First-principles data

Task: estimate the r2SCAN result for Be12BC5 [P4/mmm].
Answer: r2SCAN electron-phonon resistivity at 300 K in the lowest-resistivity direction, including any SOC correction 23.94 micro-ohm cm

Task: estimate the r2SCAN result for Al3BeCo [Cmcm] (spin-orbit: if heavy).
Answer: r2SCAN electron-phonon resistivity at 300 K in the lowest-resistivity direction, including any SOC correction 13.38 micro-ohm cm, r2SCAN electrical resistivity anisotropy ratio (max/min, including any SOC correction) 1.27, electron-phonon resistivity at 77 K in the Ziman approximation 1.26 micro-ohm cm, phonon-limited TCR at 300 K (r2SCAN, including any SOC correction) 0.421 % per K, electron transport relaxation time τ_tr at 300 K (Drude model, r2SCAN, incl. any SOC correction) 19.4 fs and r2SCAN plasma energy including any spin-orbit correction 4.16 eV

Q: What does r2SCAN give for BeTiSi [P63/mmc] (spin-orbit: if heavy)?
A: The r2SCAN electron-phonon resistivity at 300 K in the lowest-resistivity direction, including any SOC correction is 10.64 micro-ohm cm, the r2SCAN electrical resistivity anisotropy ratio (max/min, including any SOC correction) is 1.42, the r2SCAN Ziman electron-phonon resistivity at 77 K, SOC-corrected where applicable is 0.98 micro-ohm cm, the temperature coefficient of the phonon-limited resistivity at 300 K is 0.436 % per K, the electron transport relaxation time τ_tr at 300 K (Drude model, r2SCAN, incl. any SOC correction) is 32.5 fs and the r2SCAN plasma energy including any spin-orbit correction is 3.37 eV.

Task: estimate the r2SCAN result for V2C [Pbcn].
Answer: r2SCAN electron-phonon resistivity at 300 K in the lowest-resistivity direction, including any SOC correction 41.19 micro-ohm cm

Q: What does r2SCAN give for MoNb2 [I4/mmm] (spin-orbit: if heavy)?
A: The r2SCAN electron-phonon resistivity at 300 K in the lowest-resistivity direction, including any SOC correction is 9.04 micro-ohm cm, the r2SCAN electrical resistivity anisotropy ratio (max/min, including any SOC correction) is 1.41, the r2SCAN Ziman electron-phonon resistivity at 77 K, SOC-corrected where applicable is 1.38 micro-ohm cm, the phonon-limited TCR at 300 K (r2SCAN, including any SOC correction) is 0.368 % per K, the electron transport relaxation time τ_tr at 300 K (Drude model, r2SCAN, incl. any SOC correction) is 8.8 fs and the r2SCAN plasma energy including any spin-orbit correction is 7.46 eV.

Q: What does r2SCAN give for GaNi2As [Pmn21] (spin-orbit: if heavy)?
A: The r2SCAN electron-phonon resistivity at 300 K in the lowest-resistivity direction, including any SOC correction is 14.52 micro-ohm cm, the r2SCAN electrical resistivity anisotropy ratio (max/min, including any SOC correction) is 1.06, the r2SCAN Ziman electron-phonon resistivity at 77 K, SOC-corrected where applicable is 2.32 micro-ohm cm, the phonon-limited TCR at 300 K (r2SCAN, including any SOC correction) is 0.363 % per K, the electron transport relaxation time τ_tr at 300 K (Drude model, r2SCAN, incl. any SOC correction) is 17.2 fs and the r2SCAN plasma energy including any spin-orbit correction is 4.35 eV.

Task: estimate the r2SCAN result for rock-salt ZrC [Fm-3m] (spin-orbit: if heavy).
Answer: r2SCAN electron-phonon resistivity at 300 K in the lowest-resistivity direction, including any SOC correction 18.22 micro-ohm cm, r2SCAN electrical resistivity anisotropy ratio (max/min, including any SOC correction) 1.00, r2SCAN Ziman electron-phonon resistivity at 77 K, SOC-corrected where applicable 0.92 micro-ohm cm, phonon-limited TCR at 300 K (r2SCAN, including any SOC correction) 0.504 % per K, electron transport relaxation time τ_tr at 300 K (Drude model, r2SCAN, incl. any SOC correction) 25.9 fs and r2SCAN plasma energy including any spin-orbit correction 3.22 eV

Task: estimate the r2SCAN result for Zr3MgP4 [Pm-3m] (spin-orbit: if heavy).
Answer: r2SCAN electron-phonon resistivity at 300 K in the lowest-resistivity direction, including any SOC correction 29.91 micro-ohm cm, r2SCAN electrical resistivity anisotropy ratio (max/min, including any SOC correction) 1.00, electron-phonon resistivity at 77 K in the Ziman approximation 4.66 micro-ohm cm, phonon-limited TCR at 300 K (r2SCAN, including any SOC correction) 0.365 % per K, electron transport relaxation time τ_tr at 300 K (Drude model, r2SCAN, incl. any SOC correction) 6.7 fs and r2SCAN plasma energy including any spin-orbit correction 4.92 eV